Relaxed structures from a DFT study of the step O-H* + HfCl4 → O-HfCl3* + HCl on α-quartz SiO2(0001) with 9.7 geminal silanols per nm²

They can include metastable forms, forms that only their symmetry keeps from distorting, and reference structures, such as a clean host or a free molecule. Many lattices were held, and may come from another functional. Learned potentials proposed many of the starting structures, and made any amorphous part.

A slab (3 Cl, 27 H, 1 Hf, 84 O and 35 Si atoms), relaxed in r2SCAN+rVV10 with the first 56 atoms held:
150
Lattice="12.8783 0 0 -6.4392 11.153 0 0 0 22" pbc="T T F"
O 4.898 0.035 4.75
H 0.004 0.703 4.759
O 0.299 1.628 4.75
H 8.283 2.296 4.759
O 8.578 3.221 4.75
H 3.683 3.89 4.759
O 3.978 4.815 4.75
H -0.916 5.483 4.759
O -0.621 6.408 4.75
H 7.363 7.076 4.759
O 7.658 8.001 4.75
H 2.764 8.669 4.759
O 3.058 9.595 4.75
H -1.836 10.263 4.759
H 6.634 0.006 4.942
H 2.035 1.599 4.942
H 10.314 3.192 4.942
H 5.714 4.786 4.942
H 1.115 6.379 4.942
H -3.484 7.972 4.942
H 4.794 9.565 4.942
O 7.541 0.274 5.191
O 2.942 1.867 5.191
O -1.658 3.46 5.191
O 6.621 5.053 5.191
O 2.022 6.647 5.191
O -2.578 8.24 5.191
O 5.701 9.833 5.191
Si 4.106 0.968 5.848
Si -0.493 2.562 5.848
Si 7.786 4.155 5.848
Si 3.187 5.748 5.848
Si -1.413 7.341 5.848
Si 6.866 8.935 5.848
Si 2.267 10.528 5.848
O 9.677 0.513 6.447
O 5.077 2.107 6.447
O 0.478 3.7 6.447
O 8.757 5.293 6.447
O 4.157 6.887 6.447
O -0.442 8.48 6.447
O -5.042 10.073 6.447
O -0.869 1.538 7.041
O 7.41 3.131 7.041
O 2.81 4.724 7.041
O -1.789 6.317 7.041
O 6.49 7.911 7.041
O 1.891 9.504 7.041
O -2.709 11.097 7.041
Si 10.744 0.739 7.64
Si 6.144 2.333 7.64
Si 1.545 3.926 7.64
Si -3.054 5.519 7.64
Si 5.225 7.113 7.64
Si 0.625 8.706 7.64
Si -3.974 10.299 7.64
O 6.619 0.912 8.234
O 2.026 2.506 8.231
O 10.298 4.101 8.237
O 5.713 5.698 8.238
O 1.104 7.279 8.214
O -3.5 8.879 8.237
O 4.781 10.478 8.247
O 10.063 1.584 8.847
O 0.845 4.749 8.836
O 9.143 6.35 8.849
O 4.537 7.95 8.837
O -0.049 9.537 8.85
O -4.661 11.128 8.842
O 5.48 3.173 8.854
Si 1.735 1.471 9.438
Si 0.798 6.249 9.42
Si -3.788 7.846 9.448
Si -0.091 11.033 9.449
Si 10.035 3.078 9.46
Si 5.439 4.671 9.456
Si 4.499 9.439 9.454
O 4.888 0.089 10.111
O 0.279 1.681 10.099
O 3.976 4.889 10.109
O -0.67 6.473 10.05
O 7.63 8.048 10.106
O 3.04 9.655 10.115
O 8.6 3.315 10.168
O 7.481 0.123 10.578
O 2.866 1.695 10.571
O -1.694 3.319 10.574
O 6.574 4.911 10.587
O 1.914 6.469 10.562
O -2.664 8.078 10.588
O 5.632 9.662 10.589
Si 4.159 1.002 11.227
Si -0.401 2.618 11.23
Si 3.242 5.827 11.206
Si -1.349 7.381 11.203
Si 6.924 8.956 11.245
Si 2.337 10.578 11.243
Si 7.859 4.227 11.282
O 0.689 3.691 11.738
O 4.251 6.995 11.664
O -0.274 8.47 11.711
O 9.848 0.509 11.765
O 5.202 2.116 11.756
O -4.885 10.036 11.778
O 8.885 5.312 11.891
O 3.731 0.149 12.529
O -0.846 1.771 12.531
O 7.366 3.342 12.546
O 2.838 4.986 12.526
O -1.746 6.504 12.496
O 6.472 8.08 12.53
O 1.879 9.724 12.536
Si 10.794 0.861 13.036
Si 6.179 2.367 13.016
Si 1.622 4.044 13.02
Si 5.142 7.285 12.987
Si 0.634 8.807 13.012
Si -2.948 5.611 13.1
Si -3.952 10.407 13.051
O 6.929 1.102 13.659
O 2.421 2.781 13.664
O -2.199 4.332 13.74
O 5.583 5.91 13.7
O 1.385 7.558 13.713
O 5.108 10.77 13.739
O -3.185 9.173 13.762
H 6.511 0.241 13.884
H 1.996 1.934 13.914
H 10.259 3.468 13.95
H 0.987 6.694 13.939
H 4.685 9.905 13.938
H 4.239 3.024 14.004
H 3.315 8.029 14.029
O 4.267 8.236 13.99
H -3.573 8.315 14.029
H -1.251 9.499 14.024
O -0.293 9.69 14.032
O 1.591 0.176 14.06
H 8.95 1.581 14.11
O 9.903 1.768 14.066
O 5.213 3.146 14.14
H -0.255 4.668 14.065
O 0.697 4.883 14.072
H -5.805 11.143 14.07
O -3.685 6.549 14.221
H 8.802 6.135 15.001
Hf 5.741 4.977 15.375
Cl 7.762 3.771 15.739
Cl 3.678 4.615 16.403
Cl 6.489 6.841 16.6

A slab (3 Cl, 27 H, 1 Hf, 84 O and 35 Si atoms), relaxed in rev-vdW-DF2 with the first 56 atoms held:
150
Lattice="12.8783 0 0 -6.4392 11.153 0 0 0 22" pbc="T T F"
O 4.898 0.035 4.75
H 0.004 0.703 4.759
O 0.299 1.628 4.75
H 8.283 2.296 4.759
O 8.578 3.221 4.75
H 3.683 3.89 4.759
O 3.978 4.815 4.75
H -0.916 5.483 4.759
O -0.621 6.408 4.75
H 7.363 7.076 4.759
O 7.658 8.001 4.75
H 2.764 8.669 4.759
O 3.058 9.595 4.75
H -1.836 10.263 4.759
H 6.634 0.006 4.942
H 2.035 1.599 4.942
H 10.314 3.192 4.942
H 5.714 4.786 4.942
H 1.115 6.379 4.942
H -3.484 7.972 4.942
H 4.794 9.565 4.942
O 7.541 0.274 5.191
O 2.942 1.867 5.191
O -1.658 3.46 5.191
O 6.621 5.053 5.191
O 2.022 6.647 5.191
O -2.578 8.24 5.191
O 5.701 9.833 5.191
Si 4.106 0.968 5.848
Si -0.493 2.562 5.848
Si 7.786 4.155 5.848
Si 3.187 5.748 5.848
Si -1.413 7.341 5.848
Si 6.866 8.935 5.848
Si 2.267 10.528 5.848
O 9.677 0.513 6.447
O 5.077 2.107 6.447
O 0.478 3.7 6.447
O 8.757 5.293 6.447
O 4.157 6.887 6.447
O -0.442 8.48 6.447
O -5.042 10.073 6.447
O -0.869 1.538 7.041
O 7.41 3.131 7.041
O 2.81 4.724 7.041
O -1.789 6.317 7.041
O 6.49 7.911 7.041
O 1.891 9.504 7.041
O -2.709 11.097 7.041
Si 10.744 0.739 7.64
Si 6.144 2.333 7.64
Si 1.545 3.926 7.64
Si -3.054 5.519 7.64
Si 5.225 7.113 7.64
Si 0.625 8.706 7.64
Si -3.974 10.299 7.64
O 6.63 0.9 8.235
O 2.036 2.494 8.232
O 10.302 4.089 8.242
O 5.723 5.687 8.24
O 1.116 7.268 8.216
O -3.487 8.868 8.239
O 4.793 10.468 8.251
O 10.053 1.57 8.869
O 5.474 3.159 8.877
O 0.84 4.736 8.86
O 9.137 6.337 8.872
O 4.531 7.937 8.861
O -0.056 9.524 8.873
O -4.666 11.114 8.867
Si 0.794 6.249 9.444
Si 1.729 1.471 9.461
Si 10.022 3.076 9.486
Si 5.432 4.67 9.479
Si -3.792 7.846 9.47
Si 4.494 9.438 9.479
Si -0.097 11.034 9.472
O 4.868 0.09 10.133
O 0.256 1.68 10.118
O 3.953 4.886 10.126
O -0.689 6.474 10.071
O 7.61 8.048 10.124
O 3.018 9.651 10.133
O 8.573 3.307 10.197
O 7.468 0.14 10.624
O 2.851 1.714 10.617
O -1.714 3.335 10.622
O 6.556 4.929 10.635
O 1.901 6.486 10.61
O -2.678 8.094 10.636
O 5.617 9.675 10.64
Si 3.238 5.83 11.249
Si -1.35 7.389 11.246
Si 4.156 1.013 11.27
Si -0.407 2.625 11.271
Si 7.85 4.234 11.331
Si 6.922 8.957 11.29
Si 2.334 10.583 11.283
O 4.263 7.001 11.709
O 9.864 0.518 11.799
O 5.213 2.133 11.797
O 0.694 3.706 11.773
O -0.265 8.485 11.753
O -4.875 10.044 11.821
O 8.895 5.328 11.926
O 3.74 0.166 12.595
O -0.834 1.783 12.596
O 7.369 3.368 12.628
O 2.846 4.991 12.589
O -1.731 6.513 12.561
O 6.488 8.078 12.595
O 1.891 9.736 12.601
Si 10.796 0.864 13.099
Si 6.172 2.377 13.089
Si 1.615 4.049 13.083
Si 5.144 7.282 13.057
Si 0.634 8.814 13.08
Si -3.952 10.413 13.118
Si -2.949 5.617 13.162
O 6.943 1.11 13.739
O 2.416 2.782 13.748
O -2.198 4.336 13.826
O 5.578 5.904 13.791
O 1.394 7.563 13.798
O -3.169 9.182 13.847
O 5.119 10.775 13.822
H 6.515 0.24 13.972
H 1.982 1.921 13.991
H 10.254 3.457 14.024
H 0.989 6.686 14.019
H 4.688 9.898 14.019
O 1.576 0.186 14.133
O 9.884 1.778 14.128
H 4.199 3.013 14.078
H -0.283 4.678 14.133
O 0.68 4.9 14.139
H 3.297 8.035 14.102
O 4.261 8.249 14.061
H -3.56 8.31 14.111
H -1.272 9.509 14.099
O -0.302 9.705 14.107
H -5.832 11.142 14.141
H 8.921 1.579 14.162
O 5.185 3.14 14.224
O -3.7 6.567 14.285
H 8.786 6.147 15.073
Hf 5.714 4.981 15.487
Cl 7.731 3.77 15.879
Cl 3.651 4.613 16.528
Cl 6.458 6.861 16.703

A slab (3 Cl, 27 H, 1 Hf, 84 O and 35 Si atoms), relaxed in PBEsol with the first 56 atoms held:
150
Lattice="12.8783 0 0 -6.4392 11.153 0 0 0 22" pbc="T T F"
O 4.898 0.035 4.75
H 0.004 0.703 4.759
O 0.299 1.628 4.75
H 8.283 2.296 4.759
O 8.578 3.221 4.75
H 3.683 3.89 4.759
O 3.978 4.815 4.75
H -0.916 5.483 4.759
O -0.621 6.408 4.75
H 7.363 7.076 4.759
O 7.658 8.001 4.75
H 2.764 8.669 4.759
O 3.058 9.595 4.75
H -1.836 10.263 4.759
H 6.634 0.006 4.942
H 2.035 1.599 4.942
H 10.314 3.192 4.942
H 5.714 4.786 4.942
H 1.115 6.379 4.942
H -3.484 7.972 4.942
H 4.794 9.565 4.942
O 7.541 0.274 5.191
O 2.942 1.867 5.191
O -1.658 3.46 5.191
O 6.621 5.053 5.191
O 2.022 6.647 5.191
O -2.578 8.24 5.191
O 5.701 9.833 5.191
Si 4.106 0.968 5.848
Si -0.493 2.562 5.848
Si 7.786 4.155 5.848
Si 3.187 5.748 5.848
Si -1.413 7.341 5.848
Si 6.866 8.935 5.848
Si 2.267 10.528 5.848
O 9.677 0.513 6.447
O 5.077 2.107 6.447
O 0.478 3.7 6.447
O 8.757 5.293 6.447
O 4.157 6.887 6.447
O -0.442 8.48 6.447
O -5.042 10.073 6.447
O -0.869 1.538 7.041
O 7.41 3.131 7.041
O 2.81 4.724 7.041
O -1.789 6.317 7.041
O 6.49 7.911 7.041
O 1.891 9.504 7.041
O -2.709 11.097 7.041
Si 10.744 0.739 7.64
Si 6.144 2.333 7.64
Si 1.545 3.926 7.64
Si -3.054 5.519 7.64
Si 5.225 7.113 7.64
Si 0.625 8.706 7.64
Si -3.974 10.299 7.64
O 6.624 0.908 8.243
O 2.033 2.502 8.239
O 5.723 5.696 8.248
O 1.113 7.275 8.221
O 10.296 4.098 8.252
O -3.501 8.875 8.252
O 4.788 10.478 8.266
O 10.062 1.582 8.861
O 5.484 3.17 8.87
O 0.843 4.743 8.85
O 9.143 6.346 8.863
O 4.539 7.947 8.854
O -0.048 9.532 8.866
O -4.659 11.124 8.858
Si 0.808 6.249 9.441
Si 1.748 1.472 9.461
Si 10.044 3.078 9.491
Si 5.457 4.673 9.483
Si -3.781 7.845 9.476
Si 4.514 9.439 9.487
Si -0.077 11.035 9.475
O 0.289 1.669 10.141
O -0.664 6.469 10.083
O 4.903 0.083 10.159
O 8.616 3.299 10.235
O 3.994 4.888 10.155
O 7.637 8.025 10.162
O 3.054 9.642 10.168
O 7.504 0.133 10.604
O 2.883 1.704 10.598
O -1.673 3.33 10.6
O 6.599 4.919 10.617
O 1.925 6.47 10.592
O -2.652 8.086 10.621
O 5.652 9.66 10.629
Si -1.335 7.383 11.245
Si 4.171 1.007 11.277
Si -0.386 2.618 11.274
Si 7.868 4.222 11.348
Si 3.251 5.826 11.255
Si 6.931 8.933 11.312
Si 2.349 10.578 11.295
O 4.248 7.01 11.728
O 9.867 0.511 11.826
O 5.209 2.128 11.819
O 0.712 3.692 11.789
O -0.26 8.478 11.761
O -4.869 10.006 11.864
O 8.896 5.31 11.972
O 3.732 0.168 12.593
O -0.835 1.793 12.596
O 7.349 3.368 12.631
O 2.848 4.996 12.59
O -1.728 6.516 12.555
O 6.463 8.071 12.611
O 1.875 9.748 12.607
Si 10.792 0.893 13.113
Si 6.156 2.388 13.114
Si 1.617 4.066 13.093
Si 5.1 7.323 13.081
Si 0.617 8.836 13.088
Si -3.95 10.426 13.14
Si -2.937 5.634 13.183
O 6.92 1.132 13.78
O 2.41 2.817 13.794
O 1.365 7.605 13.841
O -2.184 4.373 13.874
O 5.485 5.971 13.878
O -3.162 9.233 13.916
O 5.1 10.826 13.878
H 6.507 0.235 13.966
H 1.993 1.927 13.987
H 10.282 3.469 14.027
H 0.99 6.696 14.007
O 4.222 8.346 14.026
H 4.679 9.924 14.021
H 0.603 0.049 14.116
O 1.575 0.244 14.108
H 8.919 1.659 14.142
O 9.885 1.854 14.1
H 4.171 3.04 14.078
H -0.288 4.731 14.109
O 0.678 4.958 14.107
H 3.254 8.137 14.069
H -3.507 8.319 14.125
H -1.3 9.563 14.075
O -0.325 9.761 14.074
O 5.163 3.174 14.22
O -3.656 6.634 14.281
H 8.736 6.233 15.029
Hf 5.693 4.972 15.513
Cl 7.743 3.818 15.796
Cl 3.718 4.501 16.645
Cl 6.442 6.799 16.781
